HSE gives NbRuSi (#187) a volume of 14.6 A^3/atom.
PET-OMat-S (machine-learned potential) predicts that Ir2Si (#139) (in the Pt2Si lattice) (remark: without LO-TO splitting) has a highest-frequency Γ mode without LO–TO splitting of 333 cm-1.
PET-MAD-S 1.6 (machine-learned potential) gives NaCuHgSnSe4 (#82) a lowest q = 0 optical phonon frequency ν_opt (minus sign if imaginary) of 36.89 cm-1.
r2SCAN+rVV10 gives SrYCuSe3 (Cmcm) a me* of 0.63 m₀.
SevenNet-0 (machine-learned potential) gives Cs3SO4Br (#215) a volume of 29.1 A^3/atom.
r²SCAN gives Ba2Ca3Ge (R-3m) a stiffness matrix element C11 of 23.37 GPa, a stiffness matrix element C12 of 17.29 GPa, a stiffness matrix element C13 of 11.27 GPa, a stiffness matrix element C33 of 31.08 GPa and a stiffness matrix element C44 of 10.05 GPa.
r2SCANh predicts that CuAgGeS2Te (#8) has a theoretical band-gap energy of 1.14 eV.
SOGGA gives RbTlIn2Se2 (P-1) a formation enthalpy of -0.52 eV per atom.
PET-MAD-S 1.6 (machine-learned potential) gives Al5N2As3 (R3m) (remark: without LO-TO splitting) a highest-frequency Γ mode without LO–TO splitting of 719 cm-1.
r²SCAN gives Zn2SiO4-III (Pnma) (+1% biaxial strain in the (010) plane, other dimensions held) (remark: without LO-TO splitting) a highest-frequency Γ mode without LO–TO splitting of 1018 cm-1.
BEEF-vdW gives Ga2PSb (#160) ((0001) plane strained biaxially by +2.4%) a lowest q = 0 optical phonon frequency ν_opt (minus sign if imaginary) of 28.98 cm-1.
GGA-PBEsol predicts that TiNiCo5 (#123) has an electronic DOS in a window of about ±0.2 eV centered on the Fermi energy of 1.402 states/eV per atom, an electron spin polarization in an energy window around EF of -55.94 %, a GH of 48.03 GPa, a Hill-averaged Young's modulus of 132.8 GPa, a stiffness matrix element C11 of 218.8 GPa and a stiffness matrix element C12 of 185.9 GPa.
GGA-PBEsol predicts that Ca3PbSe4 (#47) has a volume of 26.2 A^3/atom.
GGA-PBEsol gives Sb5AlN3P3 (P3m1) (remark: doubtful: it relaxed to a cell whose proportions differ from the given one's by over 8%) a theoretical band-gap energy of 0.00 eV.
HISS predicts that ZrRuCoAl (#216) has a theoretical band-gap energy of 1.00 eV.
GGA-PBEsol predicts that InGa2NSb2 (#8) has a formation enthalpy of 0.05 eV per atom.